Calculated properties

Within GGA-PBEsol, Ga4ScY3 in Im-3m, no. 229 is found to have a formation energy of -0.62 eV/atom.